Calculations on a neutral Ta vacancy (site 2 of 2) in KLiTa2O6 [C2] (30-atom cell) with LAK (remark: doubtful: the moment doesn't fit the electron count, so bands are partly filled on this k-mesh) yield a M_tot per cell of 1.987 Bohr magnetons and a maximum atom-resolved spin moment of 0.580 Bohr magnetons. With PBE, we obtain for a neutral Rb monovacancy in ordered Cs0.25Rb0.75H [Pm-3m] (cell size N_atoms = 32) (remark: doubtful: the moment doesn't fit the electron count, so bands are partly filled on this k-mesh) a M_tot per cell of 0.872 Bohr magnetons and a maximum atom-resolved spin moment of 0.083 Bohr magnetons. Calculations on a Nb substitutional on Hf in HfSnS4 [P-3m1] (1 in every 4 substituted) with r2SCAN+rVV10 (remark: doubtful) yield a M_tot per cell of 1 Bohr magnetons and a maximum atom-resolved spin moment of 0.709 Bohr magnetons. With PBEsol, we obtain for a neutral Ti monovacancy in Rb4TiSe4 [P-43m] (cell size N_atoms = 36) a M_tot per cell of 4 Bohr magnetons and a maximum atom-resolved spin moment of 0.524 Bohr magnetons. With revTPSS, we obtain for a neutral Mg monovacancy in periclase (MgO) (cell size N_atoms = 54) a M_tot per cell of 2 Bohr magnetons and a maximum atom-resolved spin moment of 0.165 Bohr magnetons. With HSE06, we obtain for a neutral interstitial H atom in Si3Ge2Sn [P3m1] (cell size N_atoms = 24) (remark: doubtful) a M_tot per cell of 0.000 Bohr magnetons and a maximum atom-resolved spin moment of 0.000 Bohr magnetons. Calculations on a Ga substitutional on Cd in CdAl2Te4 [I4_1/amd] (1 in every 4 substituted) with HSE06 (remark: doubtful: a missing or small moment may come from starting with too little spin, or none) yield a M_tot per cell of 0.000 Bohr magnetons and a maximum atom-resolved spin moment of 0.000 Bohr magnetons. With PBEsol, we obtain for a Se substitutional on Br in a sheet of HfNBr (1 in every 8 substituted) (remark: doubtful) a M_tot per cell of 1 Bohr magnetons and a maximum atom-resolved spin moment of 0.317 Bohr magnetons. With PBE+D3(BJ), we obtain for As substituting for Se in In4TeSeS2 [P3m1] (under -1.5% of biaxial strain in the (0001) plane (on the ordered crystal's own axes), 1 in 4) (remark: doubtful: the moment doesn't fit the electron count, so bands are partly filled on this k-mesh) a M_tot per cell of 0.756 Bohr magnetons and a maximum atom-resolved spin moment of 0.057 Bohr magnetons. Calculations on a Se substitutional on N in willemite-II Si3N4 (1 in every 16 substituted) with PBE+D3(BJ) (remark: doubtful) yield a M_tot per cell of 0.124 Bohr magnetons and a maximum atom-resolved spin moment of 0.014 Bohr magnetons. With TPSS, we obtain for a Sb substitutional on S (site 1 of 3) in ZnS [R3m] (1 in every 12 substituted) (remark: doubtful: the moment doesn't fit the electron count, so bands are partly filled on this k-mesh) a M_tot per cell of 0.556 Bohr magnetons and a maximum atom-resolved spin moment of 0.140 Bohr magnetons. Calculations on a Si substitutional on Ga in a sheet of GaSe (at an equibiaxial in-plane strain of +2%, 1 of every 18 replaced) with PBEsol (remark: doubtful) yield a M_tot per cell of 0.496 Bohr magnetons and a maximum atom-resolved spin moment of 0.027 Bohr magnetons. With PBE, we obtain for a neutral Br monovacancy in CsVBr3 [P6_3/mmc] (cell size N_atoms = 30) (remark: not the ground state) a M_tot per cell of 19 Bohr magnetons and a maximum atom-resolved spin moment of 3.315 Bohr magnetons. With r2SCAN, we obtain for a S substitutional on N (site 1 of 8) in Sn3Ge2SiN8 [Pm] (S doping level: 6.25%) a M_tot per cell of 0.958 Bohr magnetons and a maximum atom-resolved spin moment of 0.187 Bohr magnetons. Calculations on the neutral Na self-interstitial in NaCuO2 [Cmcm] (cell size N_atoms = 32) with PBE+D4 (remark: doubtful) yield a M_tot per cell of 0.000 Bohr magnetons and a maximum atom-resolved spin moment of 0.029 Bohr magnetons. With rSCAN, we obtain for a Fe substitutional on Co in CsCl-type CoSi (1 in every 16 substituted) (remark: doubtful) a M_tot per cell of 14.41 Bohr magnetons. Calculations on a Zn substitutional on Bi (site 1 of 2) in ScBi2FeO6 [R3] (1 in every 6 substituted) with PBE (remark: doubtful: the moment doesn't fit the electron count, so bands are partly filled on this k-mesh) yield a M_tot per cell of 12.34 Bohr magnetons and a maximum atom-resolved spin moment of 3.946 Bohr magnetons. Calculations on a neutral Al monovacancy in SbNi2AlO6 [R3] (cell size N_atoms = 40) with PBE yield a M_tot per cell of 1 Bohr magnetons and a maximum atom-resolved spin moment of 1.487 Bohr magnetons. With PBE+D3(BJ), we obtain for a neutral Ga monovacancy in LiGaS2 [R3m] (cell size N_atoms = 28) (remark: doubtful: the moment doesn't fit the electron count, so bands are partly filled on this k-mesh) a M_tot per cell of 1.224 Bohr magnetons and a maximum atom-resolved spin moment of 0.584 Bohr magnetons. Calculations on an As substitutional on S (site 1 of 4) in Cd2Zn3S4Se [R3m] (As doping level: 25%) with PBE (remark: doubtful) yield a M_tot per cell of 0.184 Bohr magnetons and a maximum atom-resolved spin moment of 0.154 Bohr magnetons. With PBE, we obtain for a neutral interstitial H atom in Si7Ge6Sn [Cm] (cell size N_atoms = 42) (remark: doubtful) a M_tot per cell of 0.377 Bohr magnetons and a maximum atom-resolved spin moment of 0.009 Bohr magnetons. With LDA, we obtain for a neutral Ti monovacancy in ordered Zr0.5Ti0.5S2 [P-3m1] (cell size N_atoms = 24) (remark: doubtful: the moment doesn't fit the electron count, so bands are partly filled on this k-mesh) a M_tot per cell of 0.957 Bohr magnetons and a maximum atom-resolved spin moment of 0.086 Bohr magnetons. With r2SCAN, we obtain for C substituting for N (site 7 of 8) in Ge3Si3N8 [Pm] (1 in 16) a M_tot per cell of 0.999 Bohr magnetons and a maximum atom-resolved spin moment of 0.391 Bohr magnetons. With PBE, we obtain for an O substitutional on N in a sheet of BN (1 in every 16 substituted) a M_tot per cell of 1 Bohr magnetons and a maximum atom-resolved spin moment of 0.070 Bohr magnetons. Calculations on a neutral B vacancy in SrAl2B2O7 [R32] (36-atom cell) with revTPSS yield a M_tot per cell of 3 Bohr magnetons and a maximum atom-resolved spin moment of 0.770 Bohr magnetons. Calculations on a N substitutional on O in cubic SrZrO3 [Pm-3m] (N doping level: 16.7%) with WC yield a M_tot per cell of 1 Bohr magnetons and a maximum atom-resolved spin moment of 0.549 Bohr magnetons. Calculations on a neutral Nb vacancy in TaNbO5 [Pm] (28-atom cell) with optB88-vdW (remark: doubtful: the moment doesn't fit the electron count, so bands are partly filled on this k-mesh) yield a M_tot per cell of 0.555 Bohr magnetons and a maximum atom-resolved spin moment of 0.325 Bohr magnetons. Calculations on a neutral Ga monovacancy in BaCaGa4O8 [Imm2] (cell size N_atoms = 28) with PBEsol yield a M_tot per cell of 2.999 Bohr magnetons and a maximum atom-resolved spin moment of 0.531 Bohr magnetons. With WC, we obtain for a N substitutional on O (3-fold site) in MgV2O6 [C2/m] (N doping level: 16.7%) a M_tot per cell of 1 Bohr magnetons and a maximum atom-resolved spin moment of 0.286 Bohr magnetons. Calculations on a P substitutional on S in a sheet of MoS2 (P doping level: 4.17%) with PBE yield a M_tot per cell of 0.946 Bohr magnetons and a maximum atom-resolved spin moment of 0.131 Bohr magnetons. With B3LYP, we obtain for a neutral Al monovacancy in B3 AlP (cell size N_atoms = 54) a M_tot per cell of 3 Bohr magnetons and a maximum atom-resolved spin moment of 0.298 Bohr magnetons. Calculations on a vanadium substitutional on Ti in SnTiS4 [P-3m1] (1 in every 4 substituted) with LDA (remark: doubtful) yield a M_tot per cell of 1 Bohr magnetons.